Computed values

Formula & Symmetry & Functional & Formation energy from the elements [eV atom⁻¹] \\
\hline
PbSbTe3 & P21/m & SCAN+rVV10 & -0.14 \\